DFT results

## NH₃-mediated hydrolytic cleavage of the Si–H bond of SiH₃-H in water, 3 further explicit waters, etchant at 1 mol/L, associative path
PBE0-D3(BJ)/SMD//B3LYP-D4 results
remark: this method missed its lab check; no saddle was found, so a constrained structure stands in for it
free energy of the second transition state (Si–H bond breaking) relative to the isolated reactants at 25 °C: 88.9 kJ mol⁻¹

## exchange reaction TaHCl₄(g) + BH₃(g) → TaH₂Cl₃(g) + BH₂Cl(g)
collision-limit rate theory on ωB97M-V//ωB97X-D3(BJ) results
remark: not checked against measurements; no saddle was found, and the real rate may be far lower; the pair may be trapped as a complex
log10 P_rxn per collision (upper limit, 100 °C, high-P limit): -5.3
log10 P_rxn per collision (upper limit, 200 °C, high-P limit): -4.1
log10 P_rxn per collision (upper limit, 300 °C, high-P limit): -3.3
log10 P_rxn per collision (upper limit, 400 °C, high-P limit): -2.7

## hydroxylated (0001) surface of α-Al₂O₃ with a bridging OH density of 15.3 nm⁻², surface Al atom (bonded to 5 O; 1.4 Å below the adsorbate-free surface's top heavy atom; one of 2 alike) beside reacted MoCl5 (turned into Cl5HMoO (with OH from the slab, with no bond to the surface)), coverage 0.73 per nm²
r2SCAN+rVV10 results
remark: other products may be lower
length of the shortest aluminum–oxygen bond: 1.78 Å
largest bond length d(Al–O): 1.91 Å

## molybdenum phosphide MoP (P-6m2), suspended 1.91 nm diameter [2-1-10]-oriented nanowire, 64 atoms per repeat, as Mo32P32, 300 K, current along the wire
PBEsol on rescaled r2SCAN geometries results
remark: not checked against measurements
ballistic electrical conductance for a chemical potential shift of -0.2 eV: 15.4 G₀
ballistic electrical conductance for a chemical potential shift of -0.1 eV: 15.1 G₀
ballistic electrical conductance for a chemical potential shift of +0.1 eV: 15.6 G₀
ballistic electrical conductance for a chemical potential shift of +0.2 eV: 16.4 G₀

## amorphous In-Ga-Zn-O (In:Ga:Zn = 1:3:2), O atom (bonded to 2 In and 1 Ga at 1.85 to 2.16 Å), defect-free, quenched sample 8
LAK on r2SCAN geometries results
remark: such values missed their lab check; a learned potential made the glass
nuclear quadrupole coupling constant C_Q of ¹⁷O: 4.53 MHz

## amorphous In-Ga-Zn oxide (In:Ga:Zn = 2:1:2), O atom (bonded to 1 In and 3 Zn at 1.89 to 2.18 Å), defect-free, quenched sample 7
r2SCAN with semicore states results
remark: such values missed their lab check; a learned potential made the glass; the sign means little, as η is near 1
nuclear quadrupole coupling constant C_Q of ¹⁷O: -1.71 MHz

## amorphous In-Ga-Zn-O (In:Ga:Zn = 1:4:1), O atom (bonded to 3 Ga; 2.83 Å from the defect) at an O vacancy holding one H (charge +1; as H on metal; the missing O was bonded to 2 Ga and 1 Zn; nearest metals Zn at 1.6 Å, Ga at 1.7 Å, Ga at 3.1 Å, Ga at 3.1 Å and Ga at 3.3 Å)
HSE06 on r2SCAN geometries results
remark: such values missed their lab check; a learned potential made the glass
nuclear quadrupole coupling constant C_Q of ¹⁷O: 6.74 MHz

## zirconium nitride ZrN (Fm-3m), under a constant hydrostatic pressure of 4 GPa, in shear on (110) along [1-10], other stresses relaxed, stress and strain counted from the hydrostatic state
r2SCAN meta-GGA results
remark: past the first instability in r2SCAN
stiffness of the softest long-wavelength acoustic mode at a shear strain of 14%: 58.7 GPa
stiffness of the softest long-wavelength acoustic mode at a shear strain of 17.5%: 17.8 GPa

## interstitial H near the interface of amorphous Al2O3 on β-Ga2O3(-201), 4.2 Å into the amorphous Al2O3 from interface 2, bonded to 1 O at charge +1, bonded to 2 Al at charge -1
TASK results
remark: one site in one model; one charge is only metastable; its depth differs with its charge; the same calculation in HSE06 missed its lab check
(+1/-1) CTL referenced to the VBM of β-Ga₂O₃: 4.32 eV

## amorphous GaZnO_x (Ga/Zn = 2/1), Ga atom (neighbours O at 1.82, 1.84, 1.86 and 1.90 Å; nearest metal Ga at 3.02 Å; 2.58 Å from the defect) at interstitial H (charge +1; as a hydroxyl; nearest metals Ga at 2.4 Å, Zn at 2.5 Å, Ga at 2.5 Å, Ga at 2.6 Å and Zn at 3.3 Å)
r2SCAN meta-GGA results
remark: not checked against measurements; a learned potential made the glass; without the cell's charged background, about 0.2 eV higher per unit of positive charge; with the core hole its sign may differ
initial-state gallium 1s core-electron binding energy minus its mean value in the film without defects: 0.70 eV
initial-state gallium 1s core-electron binding energy minus that of the same atom without the defect: 0.61 eV

## bare tetragonal SrTiO3(001), TiO2-ended, ordered monolayer of the phosphonic acid C12H27O3P (R-PO(OH)2 → RPO3H* + H*, R = dodecyl, H* on a surface anion)
rev-vdW-DF2 results
remark: not checked against measurements; a small difference, which magnifies errors
energy change per molecule added on taking the packing density from 2.20 to 3.30 per nm² (negative if energy is released): -4.5 eV

## one monolayer of SiGeTe₂ in the SnS structure type, oriented with Si,Te above and Ge,Te below, in a form with the polar displacement along the diagonal, on its own relaxed lattice
DFT (PBEsol) results
remark: not checked against measurements; the gap closes, so it's sensitive to the k-mesh
energy difference ΔE relative to the polar phase: 6.34 meV per 4-atom cell

## CCHCHC adsorbed on Al/Ru-terminated RuAl(110)
rev-vdW-DF2 results
shortest interfacial C–Ru bond, adsorbate C to surface Ru: 1.98 Å
shortest interfacial C–Al bond, adsorbate C to surface Al: 2.15 Å
largest C-C bond length inside the adsorbate: 1.44 Å
C-H bond length of the adsorbed species: 1.09 Å

## the aqueous cleavage of the Si-O bond of Si(OH)3-OSi(OH)3 (a cluster model of SiO2) by H3PO4, 4 further explicit waters, etchant at 1 mol/L, associative path
ωB97M-V/SMD//B3LYP-D4 results
remark: this method missed its lab check
electronic energy of the reactant complex relative to the isolated reactants: -68.0 kJ mol⁻¹
E_elec rel. to isolated reactants (TS1, Si-O formation/H transfer): -17.8 kJ mol⁻¹
electronic energy of the intermediate (IM, adduct) relative to the separated-reactant asymptote: -52.2 kJ mol⁻¹
relative electronic energy of TS2 (Si–O scission with 4 H transfers, separated reactants = 0): 5.2 kJ mol⁻¹
E_el(product complex) − E_el(separated reactants): -60.7 kJ mol⁻¹

## Si(100)-(2×1) surface with one OH and one H per dimer (all OH on one side of the dimer row) after substitution of Cl for OH at 0.8 sites/nm², recoil ejection of SiCl from the surface, kick along the outward normal to the group SiCl as a whole, which has 3 Si-Si bonds to the surface and whose Si lies 2.10 Å below the highest atom, 1.18 nm² cell at 0 K, one trajectory after a recoil of 10.16 eV
r2SCAN molecular dynamics results
magnetic moment summed over the atomic spheres of the SiCl at 10.3 fs: 0.00 μB
magnetic moment summed over the atomic spheres of the SiCl at 19.3 fs: 0.00 μB
magnetic moment summed over the atomic spheres of the SiCl at 31.3 fs: 0.00 μB
magnetic moment summed over the atomic spheres of the SiCl at 46.3 fs: 0.00 μB
magnetic moment summed over the atomic spheres of the SiCl at 62.8 fs: 0.04 μB
magnetic moment summed over the atomic spheres of the SiCl at 85.3 fs: 0.09 μB

## SiC (F-43m), in shear on (001) along [110], other stresses relaxed
r2SCAN meta-GGA results
change in volume when sheared to 1.4% strain: 0.0 %
change in volume when sheared to 3.5% strain: 0.1 %
change in volume when sheared to 7% strain: 0.2 %
change in volume when sheared to 10.5% strain: 0.5 %
change in volume when sheared to 14% strain: 0.9 %
change in volume when sheared to 17.5% strain: 1.3 %

## Cu (Fm-3m), ordered alloy with Si substituting for 1 of 16 Cu atoms, neutral Cu15Si cell of symmetry Im-3m, in tension along [110], other stresses relaxed
r2SCAN meta-GGA results
volume change at 10% tensile strain: 1.3 %

## clean Si₀.₅Ge₀.₅(100)-p(2×2) with buckled dimers, N atom (bonded to 2 C and Hf, and to Si of the surface; one of 2 alike) of intact adsorbed Hf(NMe2)4, coverage 0.82 per nm²
PBEsol ΔSCF on r2SCAN+rVV10 geometries results
remark: its lab check passed, but had no case like this; one random arrangement of the alloy; a bond of the surface opens
BE(N 1s) relative to E_vac of the surface prior to adsorption (single-line experimental calibration): 404.28 eV

## AlN(10-10) with coadsorbed NH₂ and H, one on each first-layer Al and N atom, respectively, Al atom (bonded to 3 Cl, and to 2 N of the surface) of intact adsorbed AlCl3, coverage 1.08 per nm²
HSE06 ΔSCF on r2SCAN+rVV10 geometries results
remark: its lab check passed, but had no case like this
Al 2p3/2 relative binding energy (substrate line set to zero): 1.02 eV

## gas-phase protolysis TaH3Cp2 + CH3C(O)OH → TaH3(CH3C(O)O)Cp + CpH
r2SCAN-D4//ωB97X-D3(BJ) results
remark: the same calculation in ωB97M-V missed its lab check on transition metals' reaction enthalpies
Δ_rH(298 K): 62.1 kJ mol⁻¹

## α-AlF₃(01-12), six-coordinated site, reaction Al* + 3 F* + 2 Zn(C2H5)2(g) → Al vacancy + AlF(C2H5)2(g) + 2 ZnF(C2H5)(g) at a top Al atom (originally bonded to 6 F), 1.92 nm² cell
r2SCAN+rVV10 results
remark: this method missed its lab check on which materials etch
energy change of the overall reaction per etched atom: 7.13 eV

## Ga dangling bond with three N back-bonds plus an added F atom near the interface between HfO₂ and GaN(0001), 0.7 Å into the GaN from interface 1, the Ga face, (0001), of GaN against HfO2
HSE06 hybrid DFT results
remark: one site in one model; the passivant also bonds to other atoms
net magnetic moment (spin only) in charge state 0: 0.00 μB
d_min of the F atom (bond to Ga, q = 0): 1.821 Å
net atomic charge on the F atom from IAO population analysis, charge state 0: -0.54 e

## amorphous HfO2 with 6.7 F per nm², surface Hf atom (bonded to 3 O and 3 F, and to Cl of the adsorbate; 2.7 Å below the adsorbate-free surface's top heavy atom) beside reacted Si2Cl6 (split into Cl5FSi2 (with F from the slab, on Hf) and Cl (on Hf)), coverage 0.84 per nm²
r2SCAN ΔSCF on r2SCAN+rVV10 geometries results
remark: its lab check passed, but had no case like this; one small patch, and a learned potential made the glass; the surface is metastable, as it has a lower form; its calibration, in a metal, may not carry over; other products may be lower; less sure for a transition metal in a compound
BE(Hf 4f7/2) relative to E_vac of the surface prior to adsorption (single-line experimental calibration): 22.75 eV

## 2H-MoTe₂ (P6₃/mmc), point defect Alᵢ
r2SCAN+rVV10 with HSE06 band edges results
remark: a lower state may be missing; such peaks were too low in GaN
luminescence band maximum for radiative capture of an electron by the defect with charge 0: 0.58 eV